First-principles data

[CuBr(H2O)3](aq), tetrahedral shape, 2S + 1 = 1
functional: B3LYP-D4/C-PCM with 12 explicit outer waters
Cu–Br bond length (avg.): 2.402 Å
average copper–water bond length: 2.223 Å
number of H-bonds donated by the solute to the outer waters: 6
number of HOH···solute hydrogen bonds from the outer waters: 6